Calculated properties

Calculations on MgTiRuRh intermetallic [F-43m] with DFT-r2SCAN yield a nearest-neighbour bond length d(Mg–Rh) of 2.66 Å, a nearest-neighbour bond length d(Mg–Ru) of 2.66 Å and a nearest-neighbour bond length d(Ti–Ru) of 2.66 Å.
Calculations on Sc7NCl12 [R-3] with DFT-r2SCAN yield a logarithmic volume derivative of the magnetic moment of 2.55 and a bulk modulus (K) of 33.5 GPa.
Calculations on cobalt germanide (Co<sub>3</sub>Ge) [Cmcm] with DFT-r2SCAN yield a worst-axis ρ<sub>0λ</sub> of 14.4 ×10⁻¹⁶ Ω m² and a degree of spin polarization of the current of 75 %.
With DFT-r2SCAN, we obtain for YMn2Al9 [P6/mmm] a saturation magnetisation μ_0M_s of 0.020 T and a spin polarization ratio at the Fermi level of -7 %.